Computed values

AlGa2As3 (space group Cmc21) by PET-MAD-S 1.6+D3(BJ) (machine-learned potential) → arithmetic mean of the Voigt and Reuss shear moduli 40.24 GPa, Young's modulus E in the Hill approximation 101.2 GPa, VRH Poisson's ratio 0.257, calculated Vickers hardness (empirical relation) 6.076 GPa, longitudinal wave speed cL in a polycrystal 5.062 km/s, speed of sound (shear waves, polycrystal) 2.893 km/s
(010) monoclinic ScCu3In2O6 surface (space group C2/m), 4.9-Å-thick slab by GGA-PBEsol → ionization potential (IP) 4.64 eV
trigonal Sr4Li4Al3Sn (space group P3m1) by GGA-PBEsol → N(E) within ~0.4 eV of EF 0.587 states/eV per atom
tetragonal Sr2WCrO6 (space group P4/mmm) by LDA → computed band gap Eg 0.00 eV
ZrTi3N4 (space group C2/m), (010) surface, 6.1 Å film by GGA-PBE → specific surface energy 2.61 J/m²
CuC2N2S2, two-dimensional crystal by r²SCAN → work function Φ 5.79 eV
CuNi3 (space group Pm-3m), (111) surface, 4.0 Å film by r²SCAN (remark: doubtful: it includes the strain energy of another functional's geometry) → specific surface energy 1.96 J/m²
trigonal Ga2AlN2P (space group P3m1), substitutional Ge impurity at the Ga site (Ge(Ga)) (next to 4 N), 25% Ge doping by GGA-PBE → cell parameter a 3.468 angstrom, c-axis lattice parameter 16.65 angstrom, average bond length at the dopant site (4 nearest neighbors) 2.030 angstrom, lattice volume change on a per-atom basis 2.559 %
(11-20) rhombohedral ordered PbSe0.5Te0.5 surface (space group R-3m), 8.9-Å-thick slab by LDA → ionization potential (IP) 4.94 eV
(010) monoclinic B2NAs surface (space group C2/m), 3.9-Å-thick slab by PBE+D3(BJ) → work function Φ 4.65 eV
T′-La2CuO4 (space group I4/mmm), (100) surface, 4.0 Å film by r²SCAN → N(E) within ~0.2 eV of EF 0.204 states/eV per atom
In2AlPAs2 (space group Cm), (010) surface, 8.4 Å film by PBE+D3(BJ) → E_vac − E_CBM 3.94 eV
(110) 3C-aluminum nitride surface, 18.6-Å-thick slab by GGA-PBE (remark: doubtful: it includes the strain energy of another functional's geometry) → specific surface energy 2.30 J/m²
Li8SrCaB4O12 (space group P2/m) by GGA-PBE → formation enthalpy -2.46 eV atom⁻¹
(11-20) rhombohedral ordered Ga0.4Al0.6As surface (space group R3m), 6.1-Å-thick slab by GGA-PBEsol → ionization potential (IP) 5.17 eV
rhombohedral ordered Sn0.5Ge0.25Si0.25 (space group R3m) by LDA → N(E) within ~0.2 eV of EF 0.181 states/eV per atom, average vF 4.773 10⁵ m/s